HISS gives the Zn(Si) defect in α-quartz silica (spin state with total moment 1 μB for defect charge -1 and 0 μB for defect charge -2) (remark: the carrier changes its orbital on the way; from an extrapolated curve; such barriers missed their lab check, and real ones can be far lower) a classical hole capture barrier at charge -2 from the configuration coordinate diagram of 1.26 eV. HISS predicts that a vacancy of Ga next to a vacancy of O in InGaZnO4 [P2/m] (with its cations ordered, on the O site with 2 Ga + 2 Zn neighbours at a mean 2.03 Å, net spin 1 μB at charge +2 and 2 μB at charge +1, in a metastable form at charge +1) (remark: one charge is never the lowest (negative U); from an extrapolated curve; such barriers missed their lab check, and real ones can be far lower) has an electron capture barrier E_b (classical, CCD, initial charge state q = +2) of 0.20 eV, a Marcus barrier for electron capture in charge state +2 of 0.22 eV and an E_b (Marcus), hole capture, q = +1 of 0.99 eV. HISS predicts that the Irᵢ defect in monoclinic hafnium oxide [#14] (spin state with total moment 0 μB for defect charge +1 and 1 μB for defect charge 0) (remark: one charge is never the lowest (negative U); the carrier changes its orbital on the way; from an extrapolated curve; such barriers missed their lab check, and real ones can be far lower) has an electron capture barrier E_b (classical, CCD, initial charge state q = +1) of 0.17 eV. DD-r²SCAN gives Hᵢ-Oᵢ in β-silicon nitride (total magnetic moment 1 μB for q = -2 and 0 μB for q = -3, metastable configuration at q = -2) (remark: one charge is never the lowest (negative U); the pair isn't bound at some charges; such barriers missed their lab check, and real ones can be far lower) an electron capture barrier E_b (classical, CCD, initial charge state q = -2) of 0.55 eV, a Marcus barrier for electron capture in charge state -2 of 0.61 eV and an E_b (Marcus), hole capture, q = -3 of 0.37 eV.